Computed values

Within ωB97X-D3(BJ), the protonolysis reaction IrCl(CO)3 + HN(CH3)2 → Ir(N(CH3)2)(CO)3 + HCl in the gas phase is found to have a d(Ir–N) of the new bond in the first product of 1.98 angstrom, a Mayer bond order of the new Ir-N bond in the first product of 0.78, a Hirshfeld atomic charge of iridium in product 1 of 0.05 e, a distance between the newly bonded H and Cl atoms in the second product of 1.28 angstrom and a Mayer bond order of the second product's new hydrogen–chlorine bond of 0.99.

Within ωB97X-D3(BJ), an intermediate of the gas-phase silylation Ir(Me-amd)(CO)2 + Si2H6 → Ir(SiH3)(CO)2 + SiH3N(C(CH3)(NCH3))(CH3) (singlet, whose only reacting bonds are the old Ir-N and the new Ir-Si; Me-amd: N,N'-dimethylacetamidinate) is found to have a scissile Ir–N bond distance of 2.10 angstrom, a Mayer bond index of the Ir-N bond that the reaction cleaves of 0.84, an internuclear distance R(Si-Si) of the bond that undergoes scission of 3.15 angstrom, a Mayer bond index of the scissile Si–Si bond of 0.13, a d(Ir–Si) for the bond formed by the reaction of 2.37 angstrom and an Ir-Si Mayer bond order (bond formed by the reaction) of 0.87.